{"formula": "O vacancy in the vicinity of the a-SiO2/a-HfO2 interface (model no. 2)", "case": "z = 0.3 Å into amorphous HfO2, with z = 0 at interface 1", "xc": "TASK", "remark": "one site in one model; a metastable level in HSE06; the same calculation in HSE06 missed its lab check", "thermodynamic charge-state transition energy (+1/0) measured from the valence band top of amorphous HfO2 [eV]": 2.32}